When Ti at the Σ5 (210)[001] symmetric tilt grain boundary in fcc Cu (substituting for Cu, 3.5 solute atoms per nm²) is calculated with PBEsol + Landauer transport (remark: the same calculation in r2SCAN missed its lab check on pure metals' clean boundaries; the solute changed the boundary's structure; may not be converged), the solute contribution to the specific grain boundary resistance is 0.345 fΩ m², the specific resistance (resistance × area) is 0.484 fΩ m², the R̄ is 36.0 % and the Landauer conductance divided by cross-sectional area is 0.7429 ×10¹⁵ S/m².